DFT results

According to LDA, Fe6GaSn [P-6m2, No. 187] (↑↓↑↓ spin stacking of (0001) planes) has a calculated band gap of 0.00 eV.

Measurements on NaCl (Fm-3m) at ambient pressure find a band gap of 8.9 eV. At the HSE06@PBE level, rock-salt sodium chloride [Fm-3m, No. 225] (at a pressure of 4 GPa) shows a calculated band gap of 7.03 eV.

According to LAK, YSb [F-43m] has a calculated band gap of 1.86 eV.

According to HSEsol, copper(II) fluoride [Pbca, No. 61] (+1% strain along [100], no Poisson relaxation) has a calculated band gap of 4.75 eV.

According to LAK, Hf2Ti2CN3 [R3m] has a calculated band gap of 0.00 eV.

At the PBEsol level, TlGaSeTe [P4mm, No. 99] (at a pressure of 6 GPa) shows a calculated band gap of 0.00 eV.

At the PBEsol level, CaBe2As2 [P-3m1] (-2% uniaxial strain along [0001]) shows a calculated band gap of 0.56 eV.

According to PW91, Sc2S2Se [I-4m2, No. 119] (at a pressure of 6 GPa) has a calculated band gap of 0.36 eV.

At the r2SCAN level, manganese metasilicate [R3c, No. 161] (at a pressure of 2.5 GPa) shows a calculated band gap of 3.65 eV.

According to LDA, Cd2Zn2S3Se [P3m1, No. 156] has a calculated band gap of 1.15 eV.

At the HSE06@PBE level, GeSi2N4 [Cc] (-0.5% uniaxial strain along [010]) shows a calculated band gap of 4.77 eV.

According to HSE06@PBE, RuOS [Pmn21, No. 31] ((001) plane strained biaxially by +1.6%, remaining dimensions unchanged) has a calculated band gap of 2.75 eV.

According to PBEsol, SrBiO2I [Cmcm, No. 63] (ε_[100] = -1%, uniaxial) has a calculated band gap of 2.77 eV.

At the LDA level, GaBP2 [R3m, No. 160] ((0001) in-plane biaxial strain of -1%) shows a calculated band gap of 0.25 eV.

According to r2SCAN, ReMoO6 [Cmmm] (+0.75% biaxial strain in the (100) plane) has a calculated band gap of 0.00 eV.

According to PBE, CaY6Ag [P-6m2, No. 187] has a calculated band gap of 0.00 eV.

At the GW (G0W0@PBEsol) level, AlB3N4 [Pm, No. 6] (ε_[100] = +1%, uniaxial) shows a calculated band gap of 4.29 eV.

Experiment gives CuInSe2 (chalcopyrite, I-42d) a band gap of 1.0 eV (298 K). According to PBEsol+U, copper indium diselenide [P63/mmc, No. 194] has a calculated band gap of 0.26 eV.

At the LDA level, Hf2ZrSe6 [P-3m1] (+1.6% biaxial strain in the (0001) plane, other dimensions held) shows a calculated band gap of 0.15 eV.

According to PW91, SnPbGe2 [P-4m2] (-1% biaxial strain in the (110) plane) has a calculated band gap of 0.00 eV.

At the PBE0@PBE level, Na2TaNbO6 [R3] shows a calculated band gap of 5.25 eV.

According to PBE, CdZn5S4Se2 [P3m1, No. 156] (ε_[1-100] = +0.8%, uniaxial) has a calculated band gap of 1.26 eV.

At the revTPSS level, YRu3Si2 [P6/mmm, No. 191] ((11-20) in-plane biaxial strain of -1%) shows a calculated band gap of 0.00 eV.

Experiment gives BP (adamantine, F-43m) a band gap of 2.0 eV (300 K). According to HSE06@PBE, boron phosphide [P-6m2, No. 187] has a calculated band gap of 1.05 eV.